Computed values

Q: What does r2SCAN on HSE06 geometries give for a carbon atom occupying an oxygen lattice site neighboring a sulfur atom occupying an oxygen lattice site (C_{O}–S_{O}) in m-HfO2 (charge -1, spin 1/2, on the O site with 4 Hf at a mean 2.20 Å and the O site with 3 Hf at a mean 2.08 Å, about C1 symmetry, nucleus: O with 4 Hf at 2.12 to 2.31 Å, 2.76 Å from the atom with the most spin) (remark: this charge is never the stable one; in a test radical the isotropic part was over 25% off the all-electron value)?
A: The isotropic ¹⁷O hyperfine constant A_iso is -5.37 MHz and the ¹⁷O anisotropic HFCC A_aniso (A∥ = A_iso + 2A_aniso) is -2.10 MHz.

Q: What does HSE06 ΔSCF on r2SCAN+rVV10 geometries give for a Br atom (in Br2Ti; bonded to Ti; one of 2 alike) of the adsorbed product of the step O-H* + O-TiBr3* → (O)2TiBr2* + HBr (earlier: TiBr4 binds at O-H and loses Br as HBr) on amorphous SiO2 with 4.1 OH per nm² (coverage 0.69 per nm²) (remark: its lab check passed, but had no case like this; one small patch, and a learned potential made the glass; the surface is metastable, as it has a lower form; the product may have lower forms)?
A: The Br 3d5/2 core ionization energy (relative to the vacuum level of the surface with no adsorbate, calibrated using one experimental peak) is 75.25 eV.